Computed values

PdAg<sub>40</sub>Au<sub>15</sub> (#1) | r2SCAN | magnetic moment 0.0 Bohr magnetons per atom
Pr3P2 (C2/m) | r2SCAN+D4 (remark: 4f moments left out; the magnetic order is undecided) | magnetic moment 0.1 Bohr magnetons per atom
Hf<sub>3</sub>BN<sub>2</sub> (#63) | PBEsol | magnetic moment 0.0 Bohr magnetons per atom
TiNbFe<sub>4</sub> (#164) | r2SCAN | magnetic moment 1.3 Bohr magnetons per atom
MgFeTi<sub>4</sub>O<sub>10</sub> (#38) | r2SCAN+U | magnetic moment 0.0 Bohr magnetons per atom
YZr<sub>2</sub>N<sub>3</sub> (#139) | LDA | magnetic moment 0.0 Bohr magnetons per atom
cubic MoF6 (Im-3m) | HSE06+D3 | magnetic moment 0.0 Bohr magnetons per atom
Sr2ThO4 (Pbam) | r2SCAN | magnetic moment 0.0 Bohr magnetons per atom
SrCa<sub>2</sub>P<sub>2</sub> (#164) | r2SCAN | magnetic moment 0.0 Bohr magnetons per atom
Sc<sub>6</sub>SeS<sub>3</sub> (#11) | r2SCAN (remark: the magnetic order is undecided) | magnetic moment 0.1 Bohr magnetons per atom
Cs<sub>2</sub>Hf<sub>2</sub>O<sub>5</sub> (#12) | r2SCAN | magnetic moment 0.0 Bohr magnetons per atom
Sr<sub>9</sub>Sn<sub>3</sub>O<sub>2</sub> (#164) | r2SCAN+rVV10 | magnetic moment 0.0 Bohr magnetons per atom
SrTi2As2O (P4/mmm) | r2SCAN | magnetic moment 0.0 Bohr magnetons per atom
Li<sub>12</sub>Ag<sub>6</sub>In (#148) | r2SCAN | magnetic moment 0.0 Bohr magnetons per atom
(NH4)8(TeBr5F)(TeBr6)3 (P4mm) | HSE06+D3 | magnetic moment 0.0 Bohr magnetons per atom
Cs<sub>4</sub>InI<sub>5</sub> (#79) | r2SCAN+rVV10 | magnetic moment 0.0 Bohr magnetons per atom
SrGa<sub>2</sub>Br<sub>6</sub> (#146) | r2SCAN | magnetic moment 0.0 Bohr magnetons per atom
Be2PbSiP4 (I-4) | r2SCAN | magnetic moment 0.0 Bohr magnetons per atom
brucite Mg(OH)<sub>2</sub> | r2SCAN | magnetic moment 0.0 Bohr magnetons per atom
HfTaN (P4/nmm) | r2SCAN | magnetic moment 0.0 Bohr magnetons per atom
Zn<sub>3</sub>Mo<sub>2</sub>O<sub>9</sub> (#11) | PBEsol | magnetic moment 0.0 Bohr magnetons per atom
Cu<sub>5</sub>O<sub>2</sub>(AsO<sub>4</sub>)<sub>2</sub> (#2) | r2SCAN+U | magnetic moment 0.0 Bohr magnetons per atom
Hf<sub>4</sub>Sn<sub>2</sub>CN (#164) | r2SCAN | magnetic moment 0.0 Bohr magnetons per atom
Mn<sub>6</sub>FeSnN<sub>2</sub> (#123) | r2SCAN | magnetic moment 1.7 Bohr magnetons per atom